DFT results

DFT (r2SCAN) run on Ni₂CoLa (R3m, #160) finished: interband ε2 at 0.5 eV = 66, interband ε2 at 0.75 eV = 60, interband ε2 at 1 eV = 43, interband ε2 at 1.25 eV = 26, interband ε2 at 1.5 eV = 25, interband ε2 at 2 eV = 19
DFT (r2SCAN) run on IrFe₄Zr (F-43m, #216) finished: interband ε2 at 0.5 eV = 52, interband ε2 at 0.75 eV = 54, interband ε2 at 1 eV = 50, interband ε2 at 1.25 eV = 34, interband ε2 at 1.5 eV = 39, interband ε2 at 2 eV = 26
DFT (r2SCAN) run on Cr₃WV₂ (Cmmm, #65) finished: interband ε2 at 0.5 eV = 22, interband ε2 at 0.75 eV = 17, interband ε2 at 1 eV = 18, interband ε2 at 1.25 eV = 17, interband ε2 at 1.5 eV = 17, interband ε2 at 2 eV = 31
DFT (r2SCAN) run on Ti₅ON₄ (Immm, #71) finished: interband ε2 at 3 eV = 2.4, interband ε2 at 5 eV = 4.4
DFT (r2SCAN) run on GaIrTi₂ (F-43m, #216) finished: interband ε2 at 3 eV = 21, interband ε2 at 5 eV = 13
DFT (r2SCAN) run on IrMn₄Nb (F-43m, #216) finished: interband ε2 at 3 eV = 21, interband ε2 at 5 eV = 11
DFT (r2SCAN) run on Au₃Cu₂Pt₂ (P-1, #2) finished: interband ε2 at 3 eV = 10, interband ε2 at 5 eV = 5.5
DFT (r2SCAN) run on InPdRhTi (I-4m2, #119) finished: interband ε2 at 0.5 eV = 49, interband ε2 at 0.75 eV = 36, interband ε2 at 1 eV = 31, interband ε2 at 1.25 eV = 27, interband ε2 at 1.5 eV = 24, interband ε2 at 2 eV = 24
DFT (r2SCAN) run on Pt₂PdYSi₂ (P-3m1, #164) finished: interband ε2 at 3 eV = 8.6, interband ε2 at 5 eV = 10
DFT (r2SCAN) run on GaZn₂Ta (P4/mmm, #123) finished: interband ε2 at 0.5 eV = 14, interband ε2 at 0.75 eV = 13, interband ε2 at 1 eV = 10, interband ε2 at 1.25 eV = 10, interband ε2 at 1.5 eV = 12, interband ε2 at 2 eV = 14
DFT (r2SCAN) run on AgPtNb₆ (Pm-3, #200) finished: interband ε2 at 3 eV = 16, interband ε2 at 5 eV = 10
DFT (r2SCAN) run on Sc6InP2S3 (C2/m) finished: interband ε2 at 0.5 eV = 33, interband ε2 at 0.75 eV = 24, interband ε2 at 1 eV = 19, interband ε2 at 1.25 eV = 15, interband ε2 at 1.5 eV = 15, interband ε2 at 2 eV = 11